Crystal & Space group & System & Method & Remark & Result \\
\hline
cubic Sc$_{3}$AlB & Pm$\bar{3}$m & - & r2SCAN & - & volume 20 Å³/atom \\
monoclinic Bi$_{2}$Br$_{5}$Cl & Pm & - & a fit to the RPA's screening (on r2SCAN's bands) & - & inverse range of the screening 1.10 Å⁻¹ \\
rhombohedral Y$_{2}$Mn$_{3}$Fe(10$\bar{1}$1) surface & R$\bar{3}$m & - & r2SCAN & - & surface energy 1.5 J/m2 \\
cubic CdMnIn$_{4}$O$_{8}$ & F$\bar{4}$3m & temperature: 300, grain: 50 & r2SCAN+U & without scattering by spins & lattice thermal conductivity in its best direction at 300 K by the Boltzmann equation in r2SCAN+U 13.51 W/(m K); mean lattice thermal conductivity with one isotope of each element at 300 K by the Boltzmann equation in r2SCAN+U 13.62 W/(m K); lattice thermal conductivity along a at 300 K by the Boltzmann equation in r2SCAN+U 13.51 W/(m K); lattice thermal conductivity along b at 300 K by the Boltzmann equation in r2SCAN+U 13.51 W/(m K); lattice thermal conductivity along c at 300 K by the Boltzmann equation in r2SCAN+U 13.51 W/(m K) \\
HgZnS2 & R3m & - & HSE06 & - & theoretical least direct gap 1.39 eV; density 6.00 g/cm³; energy above competing phases 33 meV/atom \\
hexagonal Hf$_{3}$TiAl$_{3}$ & P6mm & - & r2SCAN & - & volume 18 Å³/atom \\
monoclinic Mg$_{15}$Ti$_{2}$O$_{14}$NF$_{4}$ & Pm & - & r2SCAN & - & magnetic moment 0.0 μB/atom \\
orthorhombic Ta$_{2}$V$_{3}$Ge & Cmcm & - & linear response in r2SCAN & - & electron-phonon coupling λ 0.75 \\